Simulation summary

Ag3AuS2 (R32) was studied in r²SCAN, where its bulk/shear modulus ratio equals 9.60, its longitudinal wave speed cL equals 2.82 km/s, its transverse sound velocity equals 0.85 km/s, its vm equals 0.97 km/s, its characteristic Debye temperature Θ equals 100 K and its amorphous limit of the lattice thermal conductivity equals 0.30 W/mK.